Benchmark for Cu4FeGe2S7 (C2)

Density
- calculated, r²SCAN: 4.4 g/cm³
- expt.: 4.35 g/cm³ (monoclinic, X-ray density)